DFT results

orthorhombic IrGa₂ (Cmcm) / DFT (r2SCAN) / single-crystal elastic constant C44: 61.2 GPa / single-crystal elastic constant C55: 84.1 GPa / single-crystal elastic constant C66: 82.0 GPa
tetragonal RhPt₆Au (P4/mmm) / DFT (r2SCAN) / single-crystal elastic constant C11: 318 GPa / single-crystal elastic constant C12: 205 GPa / single-crystal elastic constant C13: 214 GPa / single-crystal elastic constant C33: 309 GPa / single-crystal elastic constant C44: 90.0 GPa / single-crystal elastic constant C66: 84.9 GPa
cubic V₃Ga₂N (P4₁32) / DFT (r2SCAN) / single-crystal elastic constant C11: 369 GPa / single-crystal elastic constant C12: 137 GPa / single-crystal elastic constant C44: 127 GPa
orthorhombic Sc₃Ru (Cmcm) / DFT (r2SCAN) / single-crystal elastic constant C11: 94.9 GPa / single-crystal elastic constant C12: 68.7 GPa / single-crystal elastic constant C13: 61.3 GPa / single-crystal elastic constant C22: 95.0 GPa / single-crystal elastic constant C23: 44.1 GPa / single-crystal elastic constant C33: 130 GPa